Q: What does harmonic transition-state theory on optB88-vdW//rev-vdW-DF2 give for the reaction SiH(CH3)3* → SiH(CH3)2* + CH3* on Ir(111) precovered with 2.5 Me-amd per nm² (1.61 nm² cell, Me-amd: N,N'-dimethylacetamidinate) (remark: the same calculation in rev-vdW-DF2 missed its lab check on clean surfaces' barriers; may be too fast, as any rise to the separated fragments isn't counted)?
A: The decadic logarithm of the forward rate coefficient in s⁻¹ at 200 °C is -9.9, the decadic logarithm of the forward rate coefficient in s⁻¹ at 300 °C is -6.2, the decadic logarithm of the forward rate coefficient in s⁻¹ at 400 °C is -3.7 and the log10(sr) at 300 °C, with sr the reactive sticking coefficient without blocking by the layer is -16.1.

Task: estimate the harmonic transition-state theory on rev-vdW-DF2 result for the reaction RhCl(CO)2* + BH2* → Rh(CO)2* + BH2Cl* on Rh(100) (remark: this method missed its lab check on barriers; only an estimate, as no saddle converged; further bonds break past the saddle).
Answer: common logarithm of the rate constant of the forward reaction in s⁻¹ per site, at 200 °C and unit coverages 0.4, common logarithm of the rate constant of the forward reaction in s⁻¹ per site, at 300 °C and unit coverages 2.6, common logarithm of the rate constant of the forward reaction in s⁻¹ per site, at 400 °C and unit coverages 4.1 and log10 kb (s⁻¹ per site, unit coverages) at 300 °C 10.1

Q: What does harmonic transition-state theory on RPBE//rev-vdW-DF2 give for the dissociation of adsorbed CH3OH to adsorbed CH2OH and H on Mo(110) with 2.3 preadsorbed acetylacetonate ligands per nm² (1.75 nm² cell, acac: acetylacetonate) (remark: the layer has a lower arrangement that the search missed; the barrier may be too high, as the path starts above the reactants' lowest state)?
A: The decadic logarithm of the forward rate coefficient in s⁻¹ at 200 °C is 1.5, the decadic logarithm of the forward rate coefficient in s⁻¹ at 300 °C is 3.5, the decadic logarithm of the forward rate coefficient in s⁻¹ at 400 °C is 4.9 and the log10 kb (s⁻¹ per site, unit coverages) at 300 °C is 4.1.